First-principles data

Compound	System	Method	Remark	Result
a Si dangling bond (backed by three N) near the interface of Si3N4 on the polar faces of Al0.25Ga0.75N	5.1 Å into the amorphous Si3N4 from interface 2, the N face, (000-1), of Al0.25Ga0.75N against Si3N4, total charge 0, reaction: Si-H + H′2 → Si-H′ + HH′	DFT-HSE06	one path at one site in one model; not checked against measurements	energy of the initial state with respect to a lone neutral passivated site and a free H2 molecule 0.51 eV; TS energy vs. isolated neutral passivated site + H2(g) 2.81 eV
Si dangling bond backed by two C and one N near the nitrided SiO2/4H-SiC(11-20) interface	0.6 Å into the 4H-SiC from interface 2, total charge 0, reaction: Si-H + H′2 → Si-H′ + HH′	DFT-HSE06	one path at one site in one model; this method missed its lab check	energy of the initial state with respect to a lone neutral passivated site and a free H2 molecule 0.73 eV; TS energy vs. isolated neutral passivated site + H2(g) 2.83 eV; E_FS relative to isolated neutral passivated site + H2(g) 0.19 eV
N(Si)2 dangling-bond defect near the interfaces of Si3N4 with the polar faces of GaN	4.8 Å into the amorphous Si3N4 from interface 2, the N face, (000-1), of GaN against Si3N4, total charge 0, reaction: N-H + H′2 → N-H′ + HH′	DFT-r2SCAN	one path at one site in one model; not checked against measurements	energy of the initial state with respect to a lone neutral passivated site and a free H2 molecule 0.60 eV; E_FS relative to isolated neutral passivated site + H2(g) 0.60 eV
dangling bond of Si3≡Si• type near the Si(001)/Si2N2O interface	1.0 Å into the Si from interface 2, total charge 0, reaction: Si-H + H′2 → Si-H′ + HH′	HISS	one path at one site in one model; the same calculation in HSE06 missed its lab check	energy of the initial state with respect to a lone neutral passivated site and a free H2 molecule 0.81 eV; TS energy vs. isolated neutral passivated site + H2(g) 2.86 eV; E_FS relative to isolated neutral passivated site + H2(g) 0.81 eV
SiO2 on Si(001) (model 2)	Si dangling bond (backed by three Si, a centre of the Pb family) near the interface, 1.2 Å into the Si from interface 2, total charge 0, reaction: Si-H + H′2 → Si-H′ + HH′	RPBE	one path at one site in one model; the reactants have a lower arrangement; the same calculation in HSE06 missed its lab check	energy of the initial state with respect to a lone neutral passivated site and a free H2 molecule 0.76 eV
an As dangling bond (backed by one Al, one Ga and one In) near the interface of Al2O3 on As-terminated In0.5Ga0.5As(001)	1.0 Å into the In0.5Ga0.5As from interface 2, the lower As-terminated (001) face of In0.5Ga0.5As against Al2O3, total charge 0, reaction: As-H + H′2 → As-H′ + HH′	r2SCAN+rVV10	one path at one site in one model; an end point may not be fully relaxed; not checked against measurements	energy of the initial state with respect to a lone neutral passivated site and a free H2 molecule 0.18 eV; E_FS relative to isolated neutral passivated site + H2(g) 0.18 eV